Computed values

A (100)-oriented film of GaPd<sub>2</sub>Mn (about 8 Å thick ({110} on the underlying tetragonal axes), with Al for the outermost Ga) was studied in DFT-HSE06, where its calculated energy band gap equals 0.00 eV. Within HISS, L12 Cu<sub>3</sub>Au is found to have a calculated energy band gap of 0.00 eV. Measurements on it find a band gap of 0 eV (a metal, no gap). A (11-20) film of ScInS2 (about 7 Å thick (on the ordered crystal's own axes)) was studied in HSEsol, where its calculated energy band gap equals 1.39 eV. Within DFT-HSE06, the PtIr (001) surface (I4<sub>1</sub>/amd, #141) (7.8 Å film) is found to have a calculated energy band gap of 0.00 eV. MgBaO<sub>2</sub> (P4/nmm, #129) was studied in PBEsol+D3, where its calculated energy band gap equals 2.61 eV. ordered Cd<sub>0.25</sub>Hg<sub>0.25</sub>Zn<sub>0.5</sub>S (Cm, #8) was studied in ωB97X, where its calculated energy band gap equals 6.35 eV. Within DFT-HSE06, a (100)-oriented film of NiPtFe (about 8 Å thick (on the ordered crystal's own axes)) is found to have a calculated energy band gap of 0.00 eV. A (100) film of CaPdAgSi2 (about 10 Å thick, with Cu for the outermost Ag) was studied in DFT-r2SCAN, where its calculated energy band gap equals 0.00 eV.